Formula  Symmetry  System  Functional  Enthalpy of formation [eV atom⁻¹]  observed
InMo3N5  Pmm2  -  r²SCAN  -0.40  -
rhombohedral LiO2  #166  -  r²SCAN  -0.99  -
GdWB4  P6/mmm  -  r²SCAN  -0.45  -
rhombohedral RuSnNi2O6  #146  -  r2SCAN+U+rVV10  -1.38  -
triclinic In23C40F37  #1  treated as non-magnetic  r2SCAN+rVV10  -1.37  -
VWCr2  F-43m  -  r²SCAN  0.10  -
monoclinic MnInO5As  #9  -  r2SCAN+U+rVV10  -1.78  -
monoclinic MoFeO4  #13  -  r2SCAN+U  -1.85  MoFeO4 (phase not stated): formation enthalpy = -257.1 kcal/mol
MgGa2GeO6  C2/c  -  r²SCAN  -2.18  -
monoclinic AlBiO3  #8  -  r2SCAN+rVV10  -2.34  -
orthorhombic LiClO4  #62  -  r²SCAN  -0.65  formation enthalpy = -380.7 kJ/mol (298 K)
TaMnRu2  Fm-3m  -  r²SCAN  -0.40  -
triclinic Au2O3Se3S  #1  -  r2SCAN+rVV10  -0.55  -
monoclinic KLi2O3H3  #11  -  r2SCAN+rVV10  -1.63  -
orthorhombic GaFeB  #63  -  r²SCAN  -0.13  -
beta-FeB  #62  -  r²SCAN  -0.25  formation enthalpy = -71.2 kJ/mol (orthorhombic)
tetragonal W2Cr3O10  #102  -  r2SCAN+U  -2.29  -
cubic AuCs  #218  -  r²SCAN  -0.35  -
YZrAsS5  P21/c  -  r2SCAN+rVV10  -1.42  -
MoPO4·H2O  C2/c  -  r²SCAN  -1.78  -
Ga2MoO6  P42/mnm  -  r²SCAN  -2.01  -
tetragonal SnCoNiCuS4  #82  -  r2SCAN+rVV10  -0.43  -
cubic SnPdFe2  #216  -  r²SCAN  -0.07  -
orthorhombic Zr3AlN5  #63  -  r²SCAN  -1.65  -